Simulation summary

r2SCAN+rVV10 predicts that a Si atom (in ClHSi; bonded to H and Cl, and to 2 O of the surface) of the adsorbed product of the step O-H* + O-SiHCl2* → (O)2SiHCl* + HCl (earlier: SiHCl3 binds at O-H and loses Cl as HCl) on hydroxylated α-Al2O3(0001) termination with 15.3 μ-OH/nm² (coverage = 0.73/nm2) (remark: the product may have lower forms) has a height along the surface normal, measured from the adsorbate-free slab's topmost heavy atom of 0.9 Å. r2SCAN+rVV10 predicts that a Cl atom (bonded to Sn, and to Hf of the surface; Cl-Sn 2.57 Å, Cl-surface Hf 2.64 Å) of intact adsorbed SnCl4 on hydroxylated monoclinic HfO2(-111), with 2.3 terminal OH and 2.3 bridging OH per nm² (coverage 0.76 per nm²) (remark: a bond of the surface opens) has a height along the surface normal, measured from the adsorbate-free slab's topmost heavy atom of 1.0 Å. r2SCAN+rVV10 gives a C atom (bonded to O and 2 C, and to Ir of the surface; C-O 1.44 Å, C-C 1.50 to 1.51 Å, C-surface Ir 2.18 Å; one of 2 alike) of intact adsorbed Ir(acac)3 on clean (111) surface of iridium (coverage = 0.63/nm2) a height along the surface normal, measured from the adsorbate-free slab's topmost heavy atom of 2.1 Å. r2SCAN+rVV10 gives an N atom (bonded to 2 C and Ta, and to Ta of the surface; N-C 1.47 Å, N-Ta 2.49 Å, N-surface Ta 2.23 Å) of intact adsorbed Ta(NMe2)5 on bare cubic TaN(100), distorted (coverage 0.65 per nm²) (remark: the thin slab distorts; the surface is metastable, as it has a lower form; partly dissociated, with a bond stretched by over 18%) a height along the surface normal, measured from the adsorbate-free slab's topmost heavy atom of 1.7 Å.